Computed values

When Co (hcp, P63/mmc) is measured, the density is 8.862 g/cm³. PBEsol predicts that Co in P6/mmm, #191 has a lattice constant a of 3.903 Å, a lattice constant c of 2.401 Å, a density of 9.270 g/cm³, a mean distance to the nearest neighbour of 2.303 Å and a shortest distance between two atoms of 2.253 Å.
PBEsol predicts that a (10-10) film of Pd6Sn2Si (palladium tin silicide) (around 12 Å in thickness, indices relative to the ordered structure's axes) has a lattice constant a of 3.417 Å, a lattice constant b of 6.924 Å, a mean distance to the nearest neighbour of 2.522 Å and a height between the outermost atoms of 10.17 Å.
r²SCAN gives La2PdAgGe2 (lanthanum palladium silver germanide) in P-6m2, #187 a lattice constant a of 4.420 Å and a lattice constant c of 8.434 Å.
r2SCAN+rVV10 predicts that Fe2SSe in P4mm, #99 (remark: doubtful) has a lattice constant a of 3.599 Å and a lattice constant c of 5.222 Å.
r²SCAN gives a mercury atom occupying a copper lattice site (HgCu) in rhombohedral LaCuO3 (sublattice concentration 1/8) a lattice constant a of 5.568 Å, a lattice constant c of 13.28 Å, a mean distance from the doped site to its 6 nearest neighbours of 2.166 Å and a change in volume per atom of 3.841 %.
HSE06 predicts that a zirconium atom occupying a calcium lattice site (ZrCa) in CaAl2O4 (calcium aluminum oxide) in P2_1/m, #11 (sublattice concentration 1/4) has a lattice constant a of 5.545 Å, a lattice constant b of 3.747 Å, a lattice constant c of 7.078 Å, a mean distance from the doped site to its 7 nearest neighbours of 2.406 Å and a change in volume per atom of -0.414 %.
r²SCAN predicts that the W-Al compound WAl3 in Pmm2, #25 has a lattice constant a of 2.761 Å, a lattice constant b of 4.568 Å and a lattice constant c of 4.815 Å.
HSE06 predicts that SrReF6 (strontium rhenium fluoride) in Fm-3m, #225 has a lattice constant a of 8.734 Å, a density of 3.866 g/cm³, a mean distance to the nearest neighbour of 2.010 Å and a shortest distance between two atoms of 1.953 Å.
HSE06 gives a rhenium atom occupying a copper lattice site (ReCu) in wurtzite-stannite MgCu2SiS4 (sublattice concentration 1/8) a lattice constant a of 7.529 Å, a lattice constant b of 6.524 Å, a lattice constant c of 6.196 Å, a mean distance from the doped site to its 4 nearest neighbours of 2.355 Å and a change in volume per atom of 0.239 %.
r²SCAN predicts that TaPd6Te (tantalum palladium telluride) in P4/mmm, #123 has a lattice constant a of 3.969 Å and a lattice constant c of 8.206 Å.
r²SCAN predicts that a titanium atom occupying a gallium lattice site (TiGa) in ZnGaNO in Pca2_1, #29 (sublattice concentration 1/8) has a lattice constant a of 5.588 Å, a lattice constant b of 6.448 Å, a lattice constant c of 5.226 Å, a mean distance from the doped site to its 4 nearest neighbours of 1.910 Å and a change in volume per atom of 1.472 %.
r²SCAN predicts that Mg2SeTe in P4/mmm, #123 has a lattice constant a of 4.057 Å and a lattice constant c of 5.717 Å.
r²SCAN gives a selenium atom occupying an iodine lattice site (SeI) in BaTeI in C2/m, #12 (sublattice concentration 1/10) a lattice constant a of 8.256 Å, a lattice constant b of 16.44 Å, a lattice constant c of 4.857 Å, a mean distance from the doped site to its 4 nearest neighbours of 3.158 Å and a change in volume per atom of -0.822 %.
HSE06 predicts that a boron atom occupying a carbon lattice site (BC) (site 2 of 2) in BaCaC2O6 in P2_1/m, #11 (sublattice concentration 1/8) has a lattice constant a of 6.596 Å, a lattice constant b of 5.276 Å, a lattice constant c of 8.112 Å, a mean distance from the doped site to its 3 nearest neighbours of 1.356 Å and a change in volume per atom of 0.534 %.
r²SCAN gives a zirconium atom occupying a scandium lattice site (ZrSc) in Sc-Pd-Au compound Sc2PdAu in P4/mmm, #123 (sublattice concentration 1/16) a lattice constant a of 3.346 Å, a lattice constant c of 6.684 Å, a mean distance from the doped site to its 14 nearest neighbours of 3.085 Å and a change in volume per atom of 0.344 %.
r²SCAN gives HfZr3N4 (hafnium zirconium nitride) in P-6m2, #187 a lattice constant a of 3.175 Å and a lattice constant c of 10.95 Å.